DFT-r2SCAN run on Tc₃B₄C (P6̄m2) finished: E_compound − E_competing phases = 25 meV per atom, D(E_F) = 0.23 per eV per atom
DFT-HSE06 run on CsLiSn₂O₃ (R3̄c) finished: calculated minimum direct energy gap = 2.72 eV
DFT-PBEsol run on PdInGaTe3 (P3m1) finished: calculated energy gap = 0.00 eV
r2SCAN+rVV10 run on Cs₄MgP₂ (R3̄m) finished: ΔE_f = -0.47 eV/atom